Computed values

- double perovskite CaHe2ZrF6: B1WC computed maximum bandgap in the neighbourhood of the Fermi energy 8.886 eV, computed energy gap between occupied and unoccupied states 8.886 eV